[DFT-r2SCAN] near-interface O vacancy in polar-face SiO2/4H-SiC interface model 3, 3.8 Å into a-SiO2 from interface 1, SiO2/4H-SiC(0001) (Si face), 2 Si neighbors (remark: one site in one model; a metastable level in HSE06; includes a wider rearrangement of the stack; the carrier is trapped on other atoms nearby; its rebonding leaves an atom further out short of a bond; not converged with the cell's size; the same calculation in HSE06 missed its lab check): transition level above valence band of 4H-SiC (+2/+1) = 1.21 eV
[HSE06-D3//r2SCAN+rVV10] Ti(OiPr)4 adsorbed on fluorinated rutile TiO2(110), with 5.2 terminal F and 5.2 bridging F per nm², coverage 0.65 per nm², reacted: split into TiC9H21O3 (on F) and C3H7O (on Ti), 1 Ti-O bond opened (remark: not checked against measurements; depends on the slab's thickness; the surface is metastable, as it has a lower form; other products may be lower): reactive adsorption energy from the gas (negative if exothermic) = -1.74 eV
[RPBE on rescaled rev-vdW-DF2 geometries] one niobium atom incorporated on the cobalt sublattice of CoAl at 4.1 Å below the Al/Co-terminated (110) face (remark: the same calculation in rev-vdW-DF2 missed its lab check on pure metals): substitution energy (Nb taken from solid Nb, Co returned to ferromagnetic solid Co) = 2.53 eV
[rev-vdW-DF2//r2SCAN+rVV10] hydroxylated wz-ZnO(10-10) surface bearing 3.0 terminal and 3.0 bridging OH plus 3.0 H2O per nm², reaction O-H* + BCl3 → O-BCl2* + HCl (first ligand exchange), A = 1.34 nm² per surface cell (remark: not checked against measurements; other bonds change too): adsorption energy before reaction (negative if bound) = -1.63 eV, reaction energy (from the separated reactants to the separated products) = -0.67 eV